IGZO (InGaZnO4) (#10), Ga self-interstitial (Ga_i), Ga and Zn ordered in rows, charge +2, spin 1/2, about Cs symmetry, nucleus: Ga with 4 O at 1.86 to 1.93 Å and 1 In at 2.47 Å, part of the defect, 2.47 Å from the atom with the most spin | DFT-HSE06 (remark: this charge is never the stable one; the isotropic part lacks core polarization) | ⁶⁹Ga principal hyperfine coupling constant (smallest in magnitude): 976 MHz | gallium-69 hyperfine parameter along the principal axis of second-strongest coupling: 976 MHz | principal value of A(⁶⁹Ga) with the greatest magnitude: 1101 MHz
gallium nitride (GaN), Fe interstitial defect (Fe_i), charge +2, spin 2, about Cs symmetry, nucleus: Ga with 4 N at 1.93 to 1.99 Å, 3.91 Å from the atom with the most spin | DFT-HSE06 (remark: the isotropic part lacks core polarization) | ⁶⁹Ga principal hyperfine coupling constant (smallest in magnitude): 16.9 MHz | gallium-69 hyperfine parameter along the principal axis of second-strongest coupling: 16.9 MHz | principal value of A(⁶⁹Ga) with the greatest magnitude: 22.0 MHz
β-Ga2O3 (C2/m), Si on Ga's site next to a vacancy of Ga, charge -1, spin 1/2, on the Ga site with 4 O at a mean 1.84 Å and the Ga site with 4 O at a mean 1.84 Å, about Cs symmetry, nucleus: Ga with 4 O at 1.84 Å, 4.24 Å from the atom with the most spin | DFT-HSE06 (remark: this charge is never the stable one; the isotropic part lacks core polarization) | ⁶⁹Ga principal hyperfine coupling constant (smallest in magnitude): 2.60 MHz | gallium-69 hyperfine parameter along the principal axis of second-strongest coupling: 2.70 MHz | principal value of A(⁶⁹Ga) with the greatest magnitude: 12.3 MHz
gallium arsenide (GaAs), vacancy–N defect pair (V_As–N_As), charge 0, spin 1/2, about C1 symmetry, nucleus: Ga with 4 As at 2.45 to 2.46 Å, 4.08 Å from the atom with the most spin | DFT-HSE06 (remark: this charge is never the stable one; the isotropic part lacks core polarization) | ⁶⁹Ga principal hyperfine coupling constant (smallest in magnitude): 70.9 MHz | gallium-69 hyperfine parameter along the principal axis of second-strongest coupling: 72.5 MHz | principal value of A(⁶⁹Ga) with the greatest magnitude: 86.5 MHz